Calculated properties

compound & space group & theory & result \\
\hline
Co₂Ni₅ & C2/c, #15 & r²SCAN & cobalt 3d density of states at the Fermi energy per eV per cobalt atom 0.82; nickel 3d density of states at the Fermi energy per eV per nickel atom 1.07 \\
CaAu₈Zn₄ & I4/mmm, #139 & r²SCAN & calcium 3d density of states at the Fermi energy per eV per calcium atom 0.25; gold 5d density of states at the Fermi energy per eV per gold atom 0.063; zinc 3d density of states at the Fermi energy per eV per zinc atom 0.006 \\